DFT results

- monoclinic TiZrS2Se2 (space group Pm, monoclinic), As replacing S (next to 1 Ti and 2 Zr), 1 in 8: r²SCAN+D3(BJ) near-Fermi-level density of states (DOS, window half-width ≈ 0.4 eV) 0.185 states/eV per atom
- orthorhombic titanium monosilicide (TiSi) (space group Cmmm, orthorhombic), Ge replacing Si, 25% Ge: GGA-PBEsol near-Fermi-level density of states (DOS, window half-width ≈ 0.4 eV) 0.613 states/eV per atom
- orthorhombic IrTiO4 (space group Cmmm, orthorhombic), neutral O-site vacancy (next to 1 Ir and 2 Ti), 24-atom cell: GGA-PBEsol near-Fermi-level density of states (DOS, window half-width ≈ 0.4 eV) 0.437 states/eV per atom
- orthorhombic W2Ta (space group Fmmm, orthorhombic): GGA-PBEsol near-Fermi-level density of states (DOS, window half-width ≈ 0.4 eV) 0.481 states/eV per atom
- monoclinic Ni7Pd2Fe2Mn (space group Pm, monoclinic): GGA-PBE near-Fermi-level density of states (DOS, window half-width ≈ 0.4 eV) 0.807 states/eV per atom, spin polarization around the Fermi energy -46.27 %, highest spin magnetic moment among all atomic sites 3.486 μB
- tetragonal Ti3CN2 (space group I4/mmm, tetragonal), neutral Ti-site vacancy (next to 4 C and 2 N), 30-atom cell: optB88-vdW near-Fermi-level density of states (DOS, window half-width ≈ 0.4 eV) 0.321 states/eV per atom
- Pu2C3-type lanthanum sesquicarbide, neutral C interstitial, 40-atom cell: GGA-PBE near-Fermi-level density of states (DOS, window half-width ≈ 0.4 eV) 0.522 states/eV per atom
- trigonal PtTaSe4 (space group P-3m1, trigonal), neutral Ta interstitial, 24-atom cell: rev-vdW-DF2 near-Fermi-level density of states (DOS, window half-width ≈ 0.4 eV) 0.445 states/eV per atom
- cubic PdCdLi2 (space group Fm-3m, cubic): SCAN near-Fermi-level density of states (DOS, window half-width ≈ 0.4 eV) 0.295 states/eV per atom
- tetragonal Al5Cu2NiCo2 (space group P4mm, tetragonal): GGA-PBEsol near-Fermi-level density of states (DOS, window half-width ≈ 0.4 eV) 0.382 states/eV per atom, spin polarization around the Fermi energy 3.46 %, highest spin magnetic moment among all atomic sites 0.416 μB
- rhombohedral nickel monoaluminide (NiAl) (space group R-3m, rhombohedral): GGA-PBEsol near-Fermi-level density of states (DOS, window half-width ≈ 0.4 eV) 0.441 states/eV per atom
- WC-type niobium nitride (space group P-6m2, hexagonal): AM05 near-Fermi-level density of states (DOS, window half-width ≈ 0.4 eV) 0.134 states/eV per atom
- orthorhombic WHfO4 (space group Cmmm, orthorhombic): GGA-PBE (remark: doubtful) near-Fermi-level density of states (DOS, window half-width ≈ 0.4 eV) 0.598 states/eV per atom
- monoclinic ordered Si2.5Ge0.5C2 (space group Cm, monoclinic), P replacing Si (site 3 of 5), 1 in 15: GGA-PBE near-Fermi-level density of states (DOS, window half-width ≈ 0.4 eV) 0.134 states/eV per atom
- hexagonal Mg3Sr (space group P6_3/mmc, hexagonal): r²SCAN (remark: doubtful) near-Fermi-level density of states (DOS, window half-width ≈ 0.4 eV) 0.623 states/eV per atom
- RuBr3 (space group P63/mcm), neutral Ru vacancy, 24-atom cell: PBE+D3(BJ) (remark: doubtful) near-Fermi-level density of states (DOS, window half-width ≈ 0.4 eV) 0.842 states/eV per atom
- tetragonal ditungsten boride (W2B) (space group I4/mcm, tetragonal), neutral B-site vacancy, 24-atom cell: r²SCAN near-Fermi-level density of states (DOS, window half-width ≈ 0.4 eV) 0.495 states/eV per atom
- A15 triniobium aluminide (space group Pm-3n, cubic): GGA-PBEsol near-Fermi-level density of states (DOS, window half-width ≈ 0.4 eV) 1.268 states/eV per atom
- hexagonal molybdenum diboride (MoB2) (space group P6_3/mmc, hexagonal), C replacing B (site 2 of 3), 3.12% C: GGA-PBE near-Fermi-level density of states (DOS, window half-width ≈ 0.4 eV) 0.315 states/eV per atom
- WReO6 (space group P4/mmm), neutral Re vacancy, 32-atom cell: r²SCAN (remark: doubtful) near-Fermi-level density of states (DOS, window half-width ≈ 0.4 eV) 0.439 states/eV per atom
- trigonal SnGe2 (space group P-3m1, trigonal), P replacing Ge (next to 4 Ge), 1 in 16: r²SCAN+rVV10 near-Fermi-level density of states (DOS, window half-width ≈ 0.4 eV) 0.123 states/eV per atom
- orthorhombic barium disilicide (BaSi2) (space group Fddd, orthorhombic): GGA-PBE near-Fermi-level density of states (DOS, window half-width ≈ 0.4 eV) 0.300 states/eV per atom
- trigonal NbWSe3Te (space group P3m1, trigonal), neutral Nb-site vacancy, 24-atom cell: rSCAN near-Fermi-level density of states (DOS, window half-width ≈ 0.4 eV) 0.346 states/eV per atom
- orthorhombic NiPtGeSi (space group Pmn2_1, orthorhombic), Pb replacing Pt, 1 in 8: GGA-PBEsol near-Fermi-level density of states (DOS, window half-width ≈ 0.4 eV) 0.358 states/eV per atom
- trigonal Hg2Sb2Te5 (space group P-3m1, trigonal), neutral Hg-on-Te antisite defect (next to 6 Hg), 36-atom cell: DFT-LDA near-Fermi-level density of states (DOS, window half-width ≈ 0.4 eV) 0.337 states/eV per atom
- monoclinic ordered TiGe0.25Si1.75 (space group C2, monoclinic), Hf replacing Ti (next to 10 Si), 25% Hf: GGA-PBE near-Fermi-level density of states (DOS, window half-width ≈ 0.4 eV) 0.360 states/eV per atom
- hexagonal copper(II) sulfide, neutral S-site vacancy (5-fold site), 36-atom cell: r²SCAN near-Fermi-level density of states (DOS, window half-width ≈ 0.4 eV) 0.366 states/eV per atom
- Sn3Ge (space group P-4m2), neutral Ge vacancy, under -1.6% of biaxial strain in the (001) plane, 32-atom cell: GGA-PBEsol near-Fermi-level density of states (DOS, window half-width ≈ 0.4 eV) 0.309 states/eV per atom
- rhombohedral PbBeP2 (space group R3m, rhombohedral): GGA-PBE near-Fermi-level density of states (DOS, window half-width ≈ 0.4 eV) 0.098 states/eV per atom
- orthorhombic Al2Ru2TaTi (space group Pmm2, orthorhombic), Co replacing Ru (next to 4 Al and 4 Ti), 25% Co: GGA-PBE near-Fermi-level density of states (DOS, window half-width ≈ 0.4 eV) 0.587 states/eV per atom
- L12 Rh3Hf: r²SCAN near-Fermi-level density of states (DOS, window half-width ≈ 0.4 eV) 0.801 states/eV per atom
- hexagonal Ti3Se4 (space group P6_3/m, hexagonal): DFT-LDA near-Fermi-level density of states (DOS, window half-width ≈ 0.4 eV) 0.620 states/eV per atom